Calculated properties

According to PET-OMAD-S+D3(BJ) (machine-learned potential), monoclinic ZrSnSSe3 (P21/m) has an atomic volume of 22.7 Å^3/atom.

At the LDA level, orthorhombic Sn2CaTe3 (Immm) shows a calculated Eg (direct) of 0.755 eV.

At the revTPSS level, GaAlP2 (R3m) shows a hole effective mass (harmonic mean over directions) of 0.279 m0.

At the r2SCAN0 level, cubic zinc gallium selenide (Fd-3m) (uniaxial [110] strain of -1.5%) shows a calculated electronic band gap of 2.26 eV. In experiments on unstrained ZnGa2Se4 (phase not stated), the band gap is 2.2 eV (298 K, approximate; structure uncertain).

At the rVV10 level, TaSe5 (Cmcm) shows a lowest Γ-point phonon frequency excluding acoustic modes (imaginary reported as negative) of 21.97 cm^-1.

According to PBEsol+DMFT, tetragonal AuFe2WN (P4/mmm) (at the lattice parameters of CrFe2AuN) has a largest screened d-shell local moment in the paramagnetic phase of 1.130 μB, an instantaneous d-shell moment (maximum over sites) of 2.055 μB and a quasi-particle mass in units of the bare band mass of 2.512.

At the r2SCAN level, Al7N5P2 (R3m) shows an atomic volume of 12.7 Å^3/atom.

At the r2SCAN level, Sc3SbIn2F14 (Imm2) (at 10 GPa) shows an atomic volume of 13.7 Å^3/atom.

At the r2SCAN level, inverse perovskite AlYb3C shows a formation energy per atom of 0.01 eV/atom.

At the HSE06 level, rhombohedral Cu5Ir (R32) (-2.25% (10-10) biaxial strain) shows an atomic volume of 12.2 Å^3/atom.

According to GFN1-xTB (tight binding), trigonal ordered Si0.5Sn0.5 (P3m1) (-0.75% (0001) biaxial strain) has a strain energy of 1.001 meV/atom and an average in-plane stress (σxx + σyy)/2 (tensile > 0) of -0.793 GPa.

At the SevenNet-0 (machine-learned potential) level, hexagonal Sn3Ni2Au (P63/mmc) shows a bulk modulus K of 95 GPa.

According to LDA, trigonal BiInAu2Ni (P3m1) (at the lattice parameters of PdAu2InBi) has a density of states within about 0.2 eV of the Fermi energy of 0.578 states/eV per atom.

According to r2SCAN, monoclinic ordered Ba0.5Sr0.5Nb2O6 (P2/m) (-1.2% (100) biaxial strain) has an atomic volume of 13.5 Å^3/atom.

At the BEEF-vdW level, cubic AuPt (Pm-3m) shows a density of states within about 0.2 eV of the Fermi energy of 0.894 states/eV per atom and a mean magnitude of the group velocity on the Fermi surface of 3.951 10⁵ m/s.

At the DD-r2SCANH level, tetragonal SnAl2S (I-42d) shows a calculated electronic band gap of 1.49 eV.